DFT results

* Ga3As2Sb(11-20) surface (P3m1, no. 156), 4.2-Å-thick slab: PET-MAD-S 1.6+D3(BJ) (machine-learned potential) surface energy γ 0.62 J/m^2
* rock-salt NaF, point defect Na_i⁰, 32 atoms/cell: AM05 (remark: doubtful) cell spin magnetic moment 0.346 μB, maximum spin magnetic moment on a single atom 0.012 μB
* Mn5O8 (C2/m, no. 12), point defect W_Mn (site 1 of 3), 1/10 substitution: r²SCAN+rVV10 cell spin magnetic moment 9 μB, maximum spin magnetic moment on a single atom 3.810 μB
* ordered AlTa0.75Nb0.25O4 (Immm, no. 71): MACE-MPA-0 (machine-learned potential) atomic volume 10.6 Å^3/atom
* W2MoSi6 (C222), (001) surface, 13.3 Å film: GGA-PBE average nearest-neighbor distance ⟨d_NN⟩ 2.509 Å, film thickness (nucleus to nucleus) 11.16 Å, shortest nearest-neighbor distance 2.443 Å
* YAl2Ge2 (P-3m1, no. 164): PET-OMat-S (machine-learned potential) heat of formation -0.42 eV/atom
* LaGd3O6 (Pm, no. 6): r²SCAN maximum spin magnetic moment on a single atom 6.848 μB
* MgCuP (Pnma), Se substituting for P, 25% Se: GGA-PBE unit-cell edge length a 6.743 Å, cell parameter along the b axis 3.876 Å, c-axis lattice parameter 7.311 Å, ⟨d_NN⟩ (dopant site, 9-fold coordination) 2.808 Å, volumetric strain based on volume per atom 6.179 %